{"formula": "rutile GeO2", "sg": "P42/mnm", "case": "Ni atom occupying a Ge lattice site, charge -2, spin 1, about D2h symmetry, nucleus: O with 2 Ge at 1.81 Å and 1 Ni at 1.99 Å, 1.99 Å from the atom with the most spin, mean of 4 alike", "xc": "PBEsol on HSE06 geometries", "remark": "the sign means little, as η is near 1", "C_Q(¹⁷O) [MHz]": -6.76}
{"formula": "clean (110) surface of molybdenum", "case": "Ti atom (in C4H12N2Ti; bonded to 2 N, and to 2 Mo of the surface) of the adsorbed product of the step Ti(NMe2)3* → Ti(NMe2)2* + NMe2* (earlier: Ti(NMe2)4 dissociates at its bond to NMe2), coverage 0.89 per nm²", "xc": "PBEsol ΔSCF on r2SCAN+rVV10 geometries", "remark": "its lab check passed, but had no case like this; its calibration, in a metal, may not carry over; the product may have lower forms; less sure for a transition metal in a compound", "Ti 2p3/2 binding energy (referenced to the Fermi level, calibrated to one measured line) [eV]": 454.01}
{"formula": "α-Al2O3", "sg": "R-3c", "case": "C on Al's site next to Ge on Al's site, charge +1, spin 1/2, about C3 symmetry, nucleus: Al with 6 O at 1.79 to 2.16 Å, 3.14 Å from the atom with the most spin, mean of 3 alike", "xc": "DD-PBE0 on HSE06 geometries", "remark": "the isotropic part lacks core polarization", "isotropic hyperfine parameter a for ²⁷Al [MHz]": 14.0, "²⁷Al dipolar hyperfine coupling b (A_∥ = a_iso + 2b) [MHz]": 1.40}
{"formula": "surface reaction CH2CH_ads → CH2C_ads + H_ads on single-crystal Ir(100)", "xc": "RPBE//rev-vdW-DF2", "remark": "not checked against measurements", "reaction energy for separately adsorbed reactants and products [eV]": -0.25}
{"formula": "gallium zinc oxide (amorphous, 1 Ga per 1 Zn)", "case": "O atom (neighbours Zn at 1.90 Å (which has 5 O), Zn at 1.94 Å (4 O), Zn at 1.95 Å (4 O)), defect-free, quenched sample 5, 1 eV broadening, energy scale calibrated to ZnO's measured peak", "xc": "r2SCAN with a full core hole", "remark": "such values missed their lab check; a learned potential made the glass", "rising-edge energy at 0.25 Mb in the O K-edge absorption spectrum [eV]": 531.66, "O K-edge absorption centroid position in the 528–548 eV window [eV]": 538.44, "energy position of peak 1 of 3 in the O K-edge X-ray absorption near-edge structure [eV]": 534.7, "E_peak (O K-edge XAS, 2nd of 3 peaks) [eV]": 537.5, "O K-edge photoabsorption peak location (no. 3 of 3) [eV]": 540.4}
{"formula": "β-Si3N4", "sg": "P63/m", "case": "Ir on Si's site, charge 0, spin 1/2, about Cs symmetry, nucleus: Si with 4 N at 1.71 to 1.72 Å, 3.14 Å from the atom with the most spin", "xc": "HSE06", "remark": "the isotropic part lacks core polarization", "²⁹Si a_iso [MHz]": -11.6, "²⁹Si dipolar hyperfine coupling T (A∥ = a_iso + 2T) [MHz]": -1.69}
{"formula": "GeSe2 (amorphous)", "case": "one Kr atom, at one cell's bottleneck, centred 2 Å from the nearest atom of the undisturbed glass, closest contact Kr to Se 3.25 Å", "xc": "r2SCAN+rVV10", "remark": "not checked against measurements; a learned potential made the glass; one of the path's saddles is unconfirmed, so the barrier may be too low", "bottleneck energy of the easiest permeation path through the glass, relative to the permeant in vacuum [eV]": 0.93, "diffusion barrier (highest point on the lowest-barrier path through the glass, relative to the lowest-energy site) [eV]": 1.09, "zero-point contribution to the permeation barrier [eV]": 0.01}
{"formula": "4H-SiC", "sg": "P63mc", "case": "O–C complex (O_i–C_i), net spin 0 μB at charge +2 and 1 μB at charge +1", "xc": "HISS", "remark": "such values missed their lab check", "0 K emission peak width (FWHM) for capture of a CBM electron by the +2 charge state [eV]": 0.47, "PL band width W(0 K) for hole capture by the +1 state [eV]": 0.48}
{"formula": "a-InGaZnO (In:Ga:Zn = 5:1:3)", "case": "In atom (bonded to 6 O; 3.61 Å from the defect) at an O vacancy holding one H (charge -1; as H on metal; the missing O was bonded to 1 In, 1 Ga and 1 Zn; nearest metals Zn at 1.5 Å, In at 2.1 Å, Ga at 2.5 Å, Zn at 3.3 Å and Zn at 3.4 Å)", "xc": "r2SCAN", "remark": "not checked against measurements; a learned potential made the glass; it may ionize in a larger cell; metals trap two of the electrons, and in HSE06 such forms are almost never as stable as charge +1; without the cell's charged background, about 0.2 eV higher per unit of positive charge; with the core hole its sign may differ", "initial-state indium 1s core-electron binding energy minus its mean value in the film without defects [eV]": -0.77, "In 1s binding energy shift without final-state effects, relative to the same atom in the absence of the defect [eV]": -0.29}
{"formula": "monoclinic HfO2", "case": "Sr–N complex (Sr_Hf–N_O), charge +2, spin 1/2, on the O site with 3 Hf at a mean 2.08 Å, about C1 symmetry, nucleus: N with 2 O at 1.34 to 1.38 Å, 3 Hf at 2.44 to 2.91 Å and 1 Sr at 2.99 Å, part of the defect and with the most spin", "xc": "HSE06", "smallest-magnitude principal value of the ¹⁴N hyperfine tensor [MHz]": 0.75, "¹⁴N A-tensor eigenvalue of intermediate magnitude [MHz]": 2.68, "largest-magnitude principal value of the ¹⁴N hyperfine tensor [MHz]": 131, "core-polarization contribution to the ¹⁴N isotropic hyperfine coupling constant [MHz]": -42.5}
{"formula": "a regular O atom near the interface of SiO2 on Si0.5Ge0.5(001) strained to Si", "case": "0.1 Å into the Si0.5Ge0.5 from interface 2, total charge +1, reaction: H in a bond of the channel → H on the interface's O", "xc": "HSE06 + transition-state theory with a kT/h prefactor", "remark": "one path at one site in one model; more than one step, with one saddle converged; not checked against measurements", "log₁₀ of the forward reaction rate (s⁻¹) including zero-point energy at 125 °C": -5.6, "log₁₀ of the forward reaction rate (s⁻¹) including zero-point energy at 400 °C": 2.2, "log10(k_rev/s⁻¹) with zero-point energy correction at 125 °C": -4.7, "log10(k_rev/s⁻¹) with zero-point energy correction at 400 °C": 2.7}
{"formula": "Sn substituting for Al at the Σ5 (310)[001] symmetric tilt grain boundary in θ-CuAl2", "case": "2.2 solute atoms per nm²", "xc": "PBEsol + Landauer transport", "remark": "the same calculation in r2SCAN missed its lab check on pure metals' clean boundaries; may include another fault beside the boundary; may not be converged", "change in specific resistance relative to the clean grain boundary [fΩ m²]": 0.057, "RA product [fΩ m²]": 0.504, "mean electron reflectivity [%]": 32.5, "areal Landauer conductance [×10¹⁵ S/m²]": 0.6453}